Simulation summary

compound & symmetry & case & expt. & theory & remark & result \\
\hline
D03 trimanganese silicide & - & - & ordered moment = 1.72 μB (D0_3, for Mn, 4.2 K, C site) & GGA-PBE & doubtful & DOS near EF (about ±0.2 eV) 0.817 states/eV per atom; average Fermi velocity 1.869 10⁵ m/s; spin polarization around the Fermi energy 84.32 %; largest atomic spin magnetic moment 2.368 μ_B \\
Si4C3Ge & Amm2, no. 38 & +1.6% axial strain in the [010] direction & - & GGA-PBEsol & - & DOS near EF (about ±0.2 eV) 0.109 states/eV per atom; strain energy Es 1.852 meV/atom; uniaxial stress σ (positive in tension) 3.300 GPa \\